r2SCAN+rVV10 run on polar orthorhombic (Pca21) Hf0.5Zr0.5O2 with Lu on 12.5% of the cation sites and Nb on 12.5% of the cation sites, stress-free, one quasi-random Hf12Zr12Lu4Nb4O64 cell finished: ECN of Nb = 6.3, average bond distance of Nb to its bonded neighbors = 2.039 Å, ECN of O = 3.3, average bond distance of O to its bonded neighbors = 2.128 Å
r2SCAN+rVV10 run on Nb,N-codoped t-Hf0.5Zr0.5O2 (P42/nmc) with 6.25% Nb on the cation sublattice and 3.12% N on the anion sublattice, unstressed, disorder represented by a single Hf15Zr15Nb2O62N2 quasirandom cell finished: ECN of Nb = 4.4, average bond distance of Nb to its bonded neighbors = 1.945 Å, ECN of Hf = 6.5, average bond distance of Hf to its bonded neighbors = 2.134 Å, ECN of Zr = 6.7, average bond distance of Zr to its bonded neighbors = 2.154 Å
r2SCAN+rVV10 run on tetragonal (P42/nmc) HfO2 with Nb on 3.12% of the cation sites and N on 1.56% of the anion sites, stress-free, one quasi-random Hf31NbO63N cell finished: ECN of Nb = 4.4, average bond distance of Nb to its bonded neighbors = 1.950 Å, ECN of Hf = 6.6, average bond distance of Hf to its bonded neighbors = 2.139 Å, ECN of O = 3.3, average bond distance of O to its bonded neighbors = 2.135 Å
r2SCAN+rVV10 run on Nb/N co-doped o-Hf0.5Zr0.5O2 (nonpolar Pbcn, Nb on 12.5% of cation sites, N on 6.25% of anion sites), unstressed, disorder represented by a single Hf14Zr14Nb4O60N4 quasirandom cell finished: ECN of Nb = 5.2, average bond distance of Nb to its bonded neighbors = 1.991 Å, ECN of Hf = 5.8, average bond distance of Hf to its bonded neighbors = 2.082 Å, ECN of Zr = 5.8, average bond distance of Zr to its bonded neighbors = 2.097 Å